DFT results

Task: estimate the rev-vdW-DF2 result for the band of the bend of OH bonded to Si (mixed with the Si-O stretch of OH bonded to Si; motion of the slab's own bonds; the higher in wavenumber of 2 such; one mode per cell) at the reacting site before the step O-SiMe3* + AlMe2(OiPr) → O-AlMe(OiPr)* + SiMe4 (earlier: SiMe3(NMe2) binds at O-H and loses NMe2 as HNMe2) on SiO2(101) (α-cristobalite, 4.9 single silanols/nm²) (slab model with a cell area of 1.6 nm²) (remark: such values missed their lab check in r2SCAN+rVV10).
Answer: harmonic wavenumber 974 1/cm

Q: What does DFT-PBEsol give for the band of the bend of CH bonded to two C and Ru (mixed with the C-C stretch of CH bonded to two C and Ru; the 4th highest in wavenumber of 6 such; 6 modes per cell) at the reacting site after the step Ru(EtCp)2 → C14H17Ru* + H* (Ru(EtCp)2 dissociates at a C-H bond of an ethyl's CH3) on iridium(111) carrying a quarter monolayer of oxygen in fcc hollows, (2×2) (slab model with a cell area of 1.0 nm²) (remark: such values missed their lab check in r2SCAN+rVV10; the product may have lower forms)?
A: The mean harmonic wavenumber weighted by IR intensity is 1013 1/cm.

Task: estimate the DFT-PBEsol result for the band of the Si-C stretch of CH3 bonded to Si (one mode per cell) at the reacting site before the step F* + SiMe3* → SiMe3F (earlier: SiMe3F dissociates at its bond to F) on pristine Mo(110) (slab model with a cell area of 1.1 nm²) (remark: such values missed their lab check in r2SCAN+rVV10).
Answer: harmonic wavenumber 652 1/cm

Task: estimate the r2SCAN+rVV10 result for the band of the bend of OH bonded to Ga and In (mixed with the bend of OH bonded to two Zn; the 3rd highest in wavenumber of 3 such; one mode per cell) at the reacting site before the step O-H* + O-AlMe2* → (O)2AlMe* + CH4 (earlier: AlMe3 monomer binds at O-H and loses Me as CH4) on amorphous InGaZnO4 with a surface OH density of 6.9 nm⁻² (slab model with a cell area of 1.2 nm²) (remark: such values missed their lab check in r2SCAN+rVV10; one small patch, and a learned potential made the glass; noisy force constants).
Answer: harmonic wavenumber 715 1/cm and ν̃_harm with H replaced by ²H 524 1/cm

Task: estimate the DFT-r2SCAN result for a pair made of a boron-on-gallium substitution and a vacancy on the nitrogen sublattice in gallium nitride (charge +1, C3v symmetry, local vibrational mode: the highest of 5, 2-fold degenerate).
Answer: harmonic wavenumber 920 1/cm, harmonic mode frequency computed with fewer finite displacements for comparison across exchange-correlation functionals 928 1/cm and harmonic LVM frequency for ¹⁰B instead of ¹¹B at the defect B site 951 1/cm

Q: What does r2SCAN+rVV10 give for a gain peak (mostly the C-H stretch of CH3 bonded to N; the higher in wavenumber of 2 such) in the infrared difference spectrum (after less before, reacting groups only, field normal to the surface, 20 cm-1 line width) of the step Hf(NMe2)4 → Hf(NMe2)3* + NMe2* on pristine Ru(0001) (slab model with a cell area of 1.0 nm²) (remark: such values missed their lab check in r2SCAN+rVV10; the product may have lower forms)?
A: The harmonic wavenumber is 3104 1/cm.

Q: What does RPBE at r2SCAN's lattice give for a pair made of a hafnium-on-yttrium substitution and interstitial hydrogen in cubic yttrium oxide in Ia-3, cubic (charge -1, C1 symmetry, local vibrational mode: the highest of 3)?
A: The harmonic wavenumber is 1145 1/cm.

Q: What does r2SCAN+rVV10 give for the band of the O-H stretch of hydrogen-bonded OH bonded to two Hf (the 3rd highest in wavenumber of 3 such; one mode per cell) at the reacting site before the step O-H* + (O)2HfCl2* → (O)3HfCl* + HCl (earlier: HfCl4 binds at O-H and loses Cl as HCl, then the grafted group loses Cl as HCl to another O-H; one surface proton had also moved) on hydroxylated (001) surface of monoclinic HfO2 with 7.6 bridging OH groups per nm² (slab model with a cell area of 1.1 nm²) (remark: such values missed their lab check in r2SCAN+rVV10)?
A: The harmonic wavenumber is 3028 1/cm and the ν̃_harm with H replaced by ²H is 2208 1/cm.